Computed values

rhombohedral TaCu (No. 166) by PBEsol → mean density of states in a window of roughly ±0.2 eV centred on EF 0.757 states/eV per atom, mean Fermi speed 5.412 10⁵ m/s
(100) orthorhombic Nb₂AsP surface (No. 44), 8.4 Å film by PBE → mean density of states in a window of roughly ±0.2 eV centred on EF 0.695 states/eV per atom